Simulation summary

HSEsol gives the (010) surface of HfTiO4 (P21/m) (5.5 Å film) a CBM depth below vacuum of 3.23 eV. DFT (PBEsol) predicts that a sheet of HfSSe has a CBM depth below vacuum of 5.06 eV. HSE06@PBE gives a (100)-oriented surface of SiGeN2O (#4) (thickness t = 9.5 Å) a CBM depth below vacuum of 3.12 eV. DFT (PBE) gives a 2D form of Sb4S3Te3 (remark: doubtful) a CBM depth below vacuum of 4.19 eV.